DFT results

crystal & space group & system & theory & ionization energy [eV] \\
\hline
CdAt2 & P-3m1 & sheet, 1 layer & HSE06+D3 & 6.4 \\
K2CdGeO4 & I-4 & (100) surface, 8.8 Å film & HISS & 7.3 \\